Computed values

Compound	Space group	Functional	Remark	Energy of mixing from ZrTi3O8 and ZrTi3S8 in the Cm structure [meV/atom]
ZrTi₃SO₇	Cm	GGA-PBEsol	doubtful: the cell and its end members may not have kept one structure	105.6